DFT results

Within vdW-DF-cx, Ni₂AsI (R3m, No. 160) (external pressure of 1.5 GPa) is found to have a DOS within ~0.2 eV of E_F of 1.059 states/eV per atom and a mean carrier speed at the Fermi energy of 2.727 10⁵ m/s.

Within HSE06, BaSrHfS₄ (Cmmm, No. 65) is found to have an E_form of -2.07 eV per atom.

ZrTi3SSe7 (Cm) was studied in r2SCAN+rVV10, where its theoretical density equals 5.000 g cm⁻³, its ⟨d_NN⟩ equals 2.541 Å, its unit cell dimension a equals 25.08 Å, its b-axis length equals 3.596 Å, its c-axis lattice parameter equals 6.225 Å and its conventional unit cell angle β equals 104.2 degrees.

Within r²SCAN, BaAl₂ZrO₆ (R32, No. 155) is found to have a unit cell dimension a of 5.344 Å, a c-axis lattice parameter of 13.14 Å, a theoretical density of 5.804 g cm⁻³ and a ⟨d_NN⟩ of 1.995 Å.

Within PBEsol, Mn₂Rh₃P (P3̄m1, No. 164) is found to have an E_form of -0.25 eV per atom.

RhCu₃Pd₂ (P4/mmm, No. 123) was studied in PBEsol, where its net magnetization equals 0.09 μB/atom.

Within PBEsol, Mn₂CoSi (I4/mmm, No. 139) (remark: doubtful) is found to have a DOS within ~0.2 eV of E_F of 0.578 states/eV per atom, a spin polarisation near the Fermi level of 97.75 %, a maximum site-projected spin moment of 2.647 μB, a magnetocrystalline anisotropy energy (positive for an easy axis) of -0.028 meV per atom, a volumetric magnetocrystalline anisotropy K_mc (positive for easy axis, negative for easy plane) of -0.410 MJ/m³ and an orbital magnetic moment μ_L of the most magnetic species of 0.014 μB.

La3Au2 (I4/mmm) was studied in SevenNet-l3i5 (machine-learned potential) (remark: doubtful: it relaxed to a cell whose proportions differ from the given one's by over 8%), where its E_form equals -0.67 eV per atom.

alpha-NiMoO4 (C2/m) (+2.4% biaxial strain in the (100) plane, other dimensions held) was studied in BLYP, where its net magnetization equals 0.33 μB/atom.

Within PBEsol, NiZnAs (P4/nmm, No. 129) is found to have a DOS within ~0.2 eV of E_F of 0.439 states/eV per atom and an E − E(F4̄3m) of -1.85 meV per atom.

Experiment gives unstrained HfSiO4 (amorphous) a band gap of 6.0 eV. Within LDA, hafnium silicate (Cmmm, No. 65) (biaxial ε_∥ = -1.2%, (010) plane) is found to have a calculated energy gap of 1.66 eV.

Within r2SCAN+D3(BJ), BiSF (P3m1, No. 156) is found to have an E_form of -1.39 eV per atom.

Zr₂CoIn₈ (P4/mmm, No. 123) was studied in rVV10, where its DOS within ~0.4 eV of E_F equals 0.472 states/eV per atom.

Ca₃Nb₂O₈ (R3̄m, No. 166) was studied in SevenNet-0 (machine-learned potential), where its volume per atom equals 15.1 Å³/atom.

Within PET-OMAD-S+D3(BJ) (machine-learned potential), C₃₀H₂₀ (P1̄, No. 2) (external pressure of 1 GPa) is found to have a volume per atom of 8.7 Å³/atom.

La₂CrAlO₆ (P4/mmm, No. 123) was studied in HSE06 (remark: not the ground state), where its maximum site-projected spin moment equals 2.496 μB.